With PBEsol on rescaled r2SCAN geometries, we obtain for I bound to a monovacancy in tungsten (No. 223) (most stable of the inequivalent W sites, vacancies equilibrated, in HI/H2 at 1 bar each, assuming no compound precipitates) (remark: not checked against measurements) a log₁₀ solubility of I (I/host atomic ratio) at 100 °C of -64.7, a log₁₀ solubility of I (I/host atomic ratio) at 400 °C of -38.2 and a log₁₀ solubility of I (I/host atomic ratio) at 800 °C of -25.8.